formula, space group, case, method, remark, result
rs-Al0.75Sc0.25N doped with 2.08 cation% Si and 2.08 anion% C, -, "stress-free, one quasi-random Al35Sc12SiCN47 cell", r²SCAN+rVV10, this method missed its lab check, ΔE relative to wurtzite 183.3 meV per formula unit
dissociation of adsorbed Ni(PF3)4 into adsorbed Ni(PF3)3 and PF3 on the Al/Ni-terminated NiAl(110) surface bearing 7.3 CH3 per nm², -, 1.64 nm² cell, harmonic transition-state theory on optB88-vdW//rev-vdW-DF2, "the same calculation in rev-vdW-DF2 missed its lab check on clean surfaces' barriers; may be too fast, as any rise to the separated fragments isn't counted", "log10(kf/s⁻¹) at 200 °C 1.0; log10(kf/s⁻¹) at 300 °C 3.3; log10(kf/s⁻¹) at 400 °C 4.9; base-10 logarithm of the reaction probability per incident gas molecule at 300 °C, if not blocked by the layer -8.1"
4H-SiC, -, "Ti incorporated on the Si sublattice adjacent to O incorporated on the C sublattice, in its lowest form at each charge", DD-r²SCAN, the spin is unsure; not checked against measurements, minimum principal component of the elastic dipole tensor for q = 0 (positive = expansive) 0.3 eV; intermediate eigenvalue of the elastic dipole tensor in charge state 0 (positive for lattice expansion) 2.2 eV; largest principal value of the elastic dipole tensor in charge state 0 (positive for lattice expansion) 23.7 eV
amorphous In-Ga-Zn oxide (In:Ga:Zn = 1:3:2), -, "O atom (bonded to 1 Ga and 2 Zn; to 1 Ga and 3 Zn without the defect; 2.84 Å from the defect) at an O vacancy holding one H (charge +1; as H on metal; the missing O was bonded to 1 Ga and 3 Zn; nearest metals Zn at 1.9 Å, Zn at 1.9 Å, Ga at 2.4 Å, Zn at 3.0 Å and Ga at 3.4 Å)", HSE06 on r²SCAN geometries, such values missed their lab check; a learned potential made the glass, C_Q(¹⁷O) 5.50 MHz
wurtzite AlN with oxygen substituted on 6.25% of anion sites and a compensating cation-vacancy concentration of 2.08% of cation sites, -, "(0001) film at +3% biaxial strain, Al47N45O3 cell, uniform polarization reversal through the layered hexagonal structure", HSE06 on r²SCAN+rVV10 geometries, -, calculated band gap Eg (at the transition state) 4.89 eV
N vacancy plus Cl close to the interface between Al2SiO5 and the (0001) face of GaN, -, "1.5 Å into the GaN from interface 1, the Ga face, (0001), of GaN against Al2SiO5", HSE06, one site in one model; the defect moves or rebonds away from this site; includes a wider rearrangement of the stack; not checked against measurements, "ΔE(passivation) with Cl2 molecules as the source or sink of atoms, for εF at midgap in GaN (negative values exothermic) 0.43 eV; ΔEr of passivation by HCl releasing 1/2 H2 (ΔEr < 0 exothermic), EF = midgap of GaN 1.41 eV"
amorphous In-Zn-O with In:Zn = 1:5, -, "O atom (bonded to 1 In and 3 Zn; 3.43 Å from the defect) at an O vacancy with one H 2.2 Å away (charge -1; as H on metal; the missing O was bonded to 4 Zn; the metals nearest to the vacant site are Zn at 1.6 Å, Zn at 1.6 Å, Zn at 1.9 Å, Zn at 2.3 Å and Zn at 3.4 Å)", LAK on r²SCAN geometries, "such values missed their lab check; a learned potential made the glass; it may ionize in a larger cell; metals trap two of the electrons, and in HSE06 such forms are almost never as stable as charge +1", C_Q(¹⁷O) 1.63 MHz
dissociation of adsorbed COOH into CO2* and H* on Al-terminated ZrAl3(110) (D0₂₃ structure), -, -, optB88-vdW//rev-vdW-DF2, the same calculation in rev-vdW-DF2 missed its lab check, barrier height from the adsorbed reactant to the transition state 1.26 eV
amorphous In-Ga-Zn-O (In:Ga:Zn = 1:1:2), -, "O atom (bonded to 1 Ga and 2 Zn; 2.90 Å from the defect) at an O vacancy holding two H (charge +2; as one H on metal and a hydroxyl; the missing O was bonded to 1 Ga and 2 Zn; nearest metals Ga at 1.9 Å, Zn at 2.0 Å, Zn at 2.5 Å, Ga at 3.3 Å and Zn at 3.4 Å)", HSE06 on r²SCAN geometries, such values missed their lab check; a learned potential made the glass, C_Q(¹⁷O) 4.33 MHz
OH-terminated MgO(111) (initial bridging hydroxyl density 13.1 nm⁻²) with 9.8 OH/nm² exchanged for Br, -, "reaction OH(surface) + 1/2 Br2(g) → Br(surface) + 1/2 O2(g) + 1/2 H2(g), 0.92 nm² cell", r²SCAN+rVV10, "not checked against measurements; a rebuilt layer, which a real surface needn't reach", average ΔE of reaction over the coverage range from zero to the present coverage 2.35 eV
m-HfO2(-111) surface without adsorbates, -, "band of the skeletal bend at Si bonded to two C, N and O (mixed with the antisymmetric Hf-O stretch of O bonded to two Hf and Si; the higher in wavenumber of 2 such; one mode per cell) at the reacting site after the step SiMe2(NMe2)2 → SiMe2(NMe2)* + NMe2*, 1.3 nm² cell", PBEsol, "not checked against measurements; the product may have lower forms; less sure, as it couples to atoms that were held", per-cell infrared absorption intensity for light polarized normal to the surface 5.1 km/mol
uncoated GaN(10-10) substrate, -, "ordered monolayer of the phosphonic acid C6H6F9O3P (R-PO(OH)2 → RPO3H* + H*, R = 1H,1H,2H,2H-perfluorohexyl, H* on a surface anion), 2.03 molecules per nm², 1 per cell", optB88-vdW on rev-vdW-DF2 geometries, "this kind of calculation missed its lab check; such changes were mostly too negative; protons moved, so the layer isn't quite the equation's product", "change in work function after coating, taken as the vacuum-level step with band bending neglected 1.09 eV"
"chlorinated α-Al2O3(0001), with 5.1 terminal Cl and 5.1 bridging OH per nm²", -, "Zn atom (in C2H5Zn; bonded to C, and to 2 O of the surface) of the adsorbed product of the step O-H* + ZnEt2 → O-ZnEt* + C2H6, coverage 0.73 per nm²", r²SCAN on r²SCAN+rVV10 geometries, the product may have lower forms, "ground-state QTAIM charge of Zn 0.91 e; final-state Bader charge of Zn, including the core-hole charge 1.45 e; ΔN_Bader of the adsorbate (core-hole state minus ground state, overestimates charge transfer) 0.25"
zinc-blende Si0.5Ge0.5, -, "Nb incorporated on the Si sublattice, an ordered alloy, charge 0, spin 1/2, about D2d symmetry, nucleus: Si with 4 Ge at 2.39 to 2.40 Å, 3.97 Å from the atom with the most spin, mean of 8 alike", r²SCAN on HSE06 geometries, the isotropic part lacks core polarization, isotropic HFCC of ²⁹Si -31.3 MHz; anisotropic ²⁹Si hyperfine constant b (A∥ = a + 2b) -1.26 MHz
vitreous Y2O3, -, "one Ar atom, at one cell's lowest site, centred 1.84 Å from the nearest atom of the undisturbed glass, closest contact Ar to O 2.61 Å, at rest", r²SCAN+rVV10, a learned potential made the glass; bonds of the glass change, highest harmonic normal-mode frequency of the gas species with the glass network fixed 240 cm⁻¹; 2nd highest harmonic normal-mode frequency of the gas species with the glass network fixed 150 cm⁻¹; 3rd highest harmonic frequency of the guest (host atoms fixed) 110 cm⁻¹
the reaction Rh(acac)(cod)* → Rh(acac)* + cod* on Rh(111) precovered with 7.6 O per nm², -, "1.57 nm² cell, acac: acetylacetonate, cod: 1,5-cyclooctadiene", r²SCAN+rVV10//rev-vdW-DF2, "the same calculation in rev-vdW-DF2 missed its lab check on clean surfaces' barriers; the layer has a lower arrangement that the search missed; the layer rearranges into a higher form than its reference, and a lower one may exist; the search may have missed a lower arrangement of the layer; only an estimate, as no saddle converged; the slab's lower magnetic state isn't used", apparent activation energy relative to the gas-phase reactant -0.78 eV
splitting of adsorbed SiCl4 into adsorbed SiCl3 and one chlorine adatom on Si-terminated Mo3Si(110) with silicon predeposited at an areal density of 8.9 atoms/nm², -, 1.35 nm² cell, harmonic transition-state theory on RPBE//rev-vdW-DF2, "may be too fast, as any rise to the separated fragments isn't counted", log10 of the reaction probability per gas-surface collision at 300 °C -18.5
monoclinic ZrO2, -, "Si incorporated on the Zr sublattice adjacent to Hf incorporated on the Zr sublattice, charge 0, C1 symmetry, local vibrational mode: the highest of 3, mainly a stretch of O-Si", r²SCAN, the structure may be metastable in r2SCAN, "modal KE fraction (O neighbour, 1.64 Å from defect Si) 0.59; fraction of the mode's kinetic energy localized on the defect's Si atom 0.31; modal KE fraction (O neighbour, 1.66 Å from defect Si) 0.02"
Si, -, "N in an interstitial position adjacent to C on a lattice site, net spin 0 μB at charge +1 and 1 μB at charge 0", HSE06 + one-dimensional multiphonon theory, "the carrier changes its orbital on the way; such values missed their lab check badly, and real capture can be far faster", "direct non-radiative multiphonon capture cross-section for holes at 300 K, defect initially in charge state 0 2.3e-15 cm²; direct non-radiative multiphonon capture cross-section for holes at 150 K, defect initially in charge state 0 1.7e-15 cm²; direct non-radiative multiphonon capture cross-section for holes at 450 K, defect initially in charge state 0 2.7e-15 cm²; hole capture coefficient Cp at 300 K by direct multiphonon capture, initial charge state 0 3.5e-08 cm³/s; Ea(σp) near 300 K, q = 0 before capture 0.01 eV"
"hydroxylated anatase TiO2(001), with 4.7 terminal OH per nm²", -, "surface O atom (bonded to Ti, and to Si of the adsorbate; accepting an H bond from O; 0.1 Å above the adsorbate-free surface's top heavy atom) beside the adsorbed product of the step O-H* + SiH(NMe2)3 → O-SiH(NMe2)2* + HNMe2, coverage 0.78 per nm²", r²SCAN ΔSCF on r²SCAN+rVV10 geometries, "its lab check passed, but had no case like this; the real surface's full reconstruction is left out; the product may have lower forms", "BE(O 1s) relative to E_vac of the surface prior to adsorption (single-line experimental calibration) 536.63 eV; O 1s core-level shift with respect to the substrate line 0.98 eV; O 1s core-level shift excluding final-state screening, relative to the same line of the substrate 0.04 eV; final-state term of ΔEB(O 1s) relative to the substrate peak 0.94 eV"
antimony in place of an molybdenum atom in amorphous MoN, -, mean over sites, PBEsol on r²SCAN geometries, not checked against measurements; a learned potential made the glass, substitution energy relative to bulk Sb and bulk Mo 3.17 eV
an O vacancy near the interface of amorphous Al2O3 on SnO(001), -, "2.8 Å into the SnO from interface 2, at a site bonded to 4 Sn", HSE06+D3(BJ), one site in one model; shallow levels aren't counted, stable charge state q for EF anywhere in the SnO band gap 0.00 e
gaseous P(NEtMe)2(OH), -, name: bis(ethylmethylamino)(hydroxy)phosphine, ωB97X-D3(BJ), -, shortest P–N bond length (central atom to ligand) 1.685 angstrom; maximum centre-to-ligand P–N distance 1.703 angstrom; interatomic distance d(P-O) 1.657 angstrom; N–P–N valence angle 110 deg; smallest N–P–O bond angle 95 deg; largest nitrogen–phosphorus–oxygen bond angle 99 deg
SiO2 glass with six Si atoms per OH group (represented by Si36O75H6), -, "reaction Si-O + CH3OH → Si-OCH3 + H-O of one molecule with one Si-O bond, at one 1.63 Å bond picked for a low transition state, with the attacked Si bonded to 4 O, and the leaving O to 2 Si at an angle of 136° to the bond", r²SCAN on r²SCAN+rVV10 geometries, the same calculation in r2SCAN+rVV10 missed its lab check on reaction energies; the glass is a bond-switching model, overall reaction energy from the free gas molecule and guest-free glass to the product (negative if downhill) 0.17 eV
"SiH3N(CH3)2/CoSi(100) adsorption system (Co/Si-terminated, 3.4 CO/nm² preadsorbed)", -, 1.17 nm² cell, rev-vdW-DF2, an adsorbed state may be short-lived; it may split as it lands, "sum of net atomic Bader charges over the adsorbate -0.06 e; work function change upon adsorption, ΔΦ -0.64 eV; upper end of the adsorbate's harmonic vibrational spectrum 3059 cm⁻¹"
Fe on Mo's site beside a vacancy of Te in free-standing monolayer 2H-MoTe2, -, -, HSE06, -, highest thermodynamically stable charge state 1 e; lowest accessible stable charge state q -1 e
amorphous In-Ga-Zn-O (In:Ga:Zn = 1:4:1), -, "Ga atom (bonded to 4 O at 1.81 to 1.99 Å), defect-free, quenched sample 4", LAK on r²SCAN geometries, such values missed their lab check; a learned potential made the glass, nuclear quadrupole coupling constant C_Q of ⁷¹Ga 30.5 MHz
GeO2 (100), P4_2/mnm, "rutile-type structure, 17.7 Å slab, relaxed in the 1×1 cell, cut between atomic planes 0.50 Å apart, with O outermost on both sides, for the Ge atom 0.97 Å below the outermost atom", r²SCAN, -, out-of-plane displacement Δz from the bulk site (positive outward) -0.01 angstrom; magnitude of the lateral shift from the unrelaxed bulk position 0.08 angstrom; partial charge from Bader analysis 2.45 e; closest Ge-O contact 1.814 angstrom
"HfCp(NMe2)3 adsorbed on hydroxylated wurtzite ZnO(0001), with 5.6 bridging OH per nm²", -, "coverage 0.92 per nm², intact", r²SCAN+rVV10, "partly dissociated, with a bond stretched by over 18%; the slab has an unscreened polarization field; a bond of the surface opens", "surface preparation energy (distortion to the adsorption geometry) 1.96 eV; distortion energy of the adsorbate, E_dist,ads 3.28 eV; E_int between the deformed adsorbate and surface -7.60 eV; nonlocal vdW term of the adsorption energy -0.94 eV"
amorphous In-Ga-Zn oxide (In:Ga:Zn = 3:2:1), -, "Zn atom (neighbours O at 1.98, 1.98 and 1.99 Å; H at 1.67 Å; nearest metal Zn at 3.15 Å; 1.67 Å from the defect) at an O vacancy with one H 2.4 Å away (charge -1; as H on metal; the missing O was bonded to 1 In, 1 Ga and 2 Zn; the metals nearest to the vacant site are In at 1.7 Å, In at 1.9 Å, Ga at 2.5 Å, In at 2.5 Å and In at 3.4 Å)", LAK on r²SCAN geometries, "such values missed their lab check; a learned potential made the glass; it may ionize in a larger cell; metals trap two of the electrons, and in HSE06 such forms are almost never as stable as charge +1", ⁶⁷Zn quadrupolar coupling constant C_Q -13.1 MHz; η (EFG) 0.27
bare In0.5Ga0.5As(110), -, "etch step *GaBr2 + HBr(g) → *GaBr2-Br + H (on 1 As), where Br is shared with In (HBr splitting its H-Br bond; once the site has reacted with 2 HBr), 1.46 nm² cell", transition-state theory on RPBE//r²SCAN+rVV10, not checked against measurements; the alloy is an ordered stand-in; the molecule first splits at other atoms, log base 10 of the number of barrier crossings per second per open site from the gas at 600 °C and 1 Torr 1.2; common logarithm of the rate constant in s⁻¹ at 25 °C for barrier crossing from an intermediate -2.5; common logarithm of the rate constant in s⁻¹ at 250 °C for barrier crossing from an intermediate 4.0; common logarithm of the rate constant in s⁻¹ at 600 °C for barrier crossing from an intermediate 7.5
Rh atom inserted into amorphous Na2Si2O5, -, "charge -1, Fermi level at mid-gap, mean over cells' lowest sites", r²SCAN, not checked against measurements; a learned potential made the glass, solution energy referenced to bulk Rh 3.86 eV; solution energy relative to a free Rh atom -1.55 eV